First-principles data

Formula	Symmetry	Case	Functional	Result
tetragonal ScHfP2	I4_1/amd, No. 141	Zr_Hf, substitution level 1/8	PBEsol	D(E) averaged from about 0.4 eV below to about 0.4 eV above EF 0.316 states/eV per atom
AuAsTe	P-1	neutral Ar interstitial, 30-atom cell	HSE06	D(E) averaged from about 0.4 eV below to about 0.4 eV above EF 0.275 states/eV per atom
monoclinic CaLaPd2P2	C2/m, No. 12	-	PBEsol	D(E) averaged from about 0.4 eV below to about 0.4 eV above EF 0.301 states/eV per atom
tetragonal Co3Cu4Al7	P4/mmm, No. 123	-	r2SCAN	D(E) averaged from about 0.4 eV below to about 0.4 eV above EF 0.226 states/eV per atom; spin polarization near the Fermi level 22.32 %; largest local spin magnetic moment μ_spin 0.864 μB
tetragonal Sc2VRh5B2	P4/mbm, No. 127	neutral vanadium on the Rh site (14-fold site), 40-atom supercell	PBEsol	D(E) averaged from about 0.4 eV below to about 0.4 eV above EF 0.545 states/eV per atom; spin polarization near the Fermi level 12.85 %; total magnetic moment per cell 1.079 μB; largest local spin magnetic moment μ_spin 0.536 μB
rhombohedral Sc4AgZn2Al	R-3m, No. 166	v_Al (q = 0), 32-atom supercell	HSE06	D(E) averaged from about 0.4 eV below to about 0.4 eV above EF 0.567 states/eV per atom
ZrTiCu2Si4	P4mm	neutral Si vacancy (next to 4 Si, 2 Ti and 2 Zr), 32-atom cell	MS-B86bl	D(E) averaged from about 0.4 eV below to about 0.4 eV above EF 0.426 states/eV per atom
trigonal CaYNi2As2	P-3m1, No. 164	Sb_As, 12.5% Sb doping	HSE06	D(E) averaged from about 0.4 eV below to about 0.4 eV above EF 0.268 states/eV per atom
orthorhombic Ca2Ni4ZnP3	C222, No. 21	Se_P (5-fold site), substitution level 1/9	optPBE-vdW	D(E) averaged from about 0.4 eV below to about 0.4 eV above EF 0.512 states/eV per atom
RuIrCo	I4mm	-	PBEsol	D(E) averaged from about 0.4 eV below to about 0.4 eV above EF 1.220 states/eV per atom; spin polarization near the Fermi level -4.04 %
MgMn2Pd5	C2/m	Ag substituting for Pd (next to 2 Mg, 4 Mn and 6 Pd), 1 in 20	HSE06	D(E) averaged from about 0.4 eV below to about 0.4 eV above EF 0.237 states/eV per atom; spin polarization near the Fermi level 0.85 %; total magnetic moment per cell 0.106 μB; largest local spin magnetic moment μ_spin 4.437 μB
tetragonal Fe2Co	I4/mmm, No. 139	-	r2SCAN+rVV10	D(E) averaged from about 0.4 eV below to about 0.4 eV above EF 0.373 states/eV per atom; spin polarization near the Fermi level -30.82 %; largest local spin magnetic moment μ_spin 2.949 μB